PtAgSn2 (P-3m1)
functional: PET-OMat-S (machine-learned potential)
remark: without LO-TO splitting
top zone-centre optical mode: 169 1/cm